crystal & space group & system & lab value & functional & remark & calculated VBM–CBM gap [eV] \\
\hline
Cs$_2$PbO$_3$ & Cmcm & (001) plane strained biaxially by +3% & - & HSE06@PBE & - & 2.77 \\
ordered Si$_{0.5}$Sn$_{0.5}$ & P3m1 & - & - & r2SCAN meta-GGA & - & 0.36 \\
Mg4VN4 & P-43m & no spin & - & LAK & - & 0.00 \\
AlSb & Pmmn & (100) in-plane biaxial strain of +1.6%, no out-of-plane cell relaxation & unstrained AlSb (sphalerite, F-43m): band gap = 1.6 eV (298 K) & r2SCAN meta-GGA & doubtful & 0.00 \\
MgAl2SiO6 & P-3m1 & +3% biaxial strain in the (0001) plane & - & r2SCAN0 & - & 3.40 \\
LuOI & P4/nmm & (001) in-plane biaxial strain of +2%, no out-of-plane cell relaxation & - & PBE+D3(BJ) & - & 3.25 \\
CoNi$_3$Si$_8$ & Cmmm & (001) plane strained biaxially by +3% & - & DFT (PBE) & - & 0.00 \\
RuCoCu$_4$Al$_6$ & P2/m & - & - & PW91 & - & 0.00 \\
Sc3Ga2N5 & I4/mmm & - & - & HSE06+D3(BJ)-ATM & - & 1.31 \\
InGa7Se7S & P3m1 & +1.5% shear strain between [1-100] and [0001] & - & PBE+D3(BJ) & - & 0.76 \\
Ga$_4$TeSe$_2$S & P3m1 & (0001) plane strained biaxially by -3.6% & - & GW (G0W0@PBE) & - & 1.01 \\
Pt2CoNiAl4 & P4/mmm & - & - & DFT (PBE) & - & 0.00 \\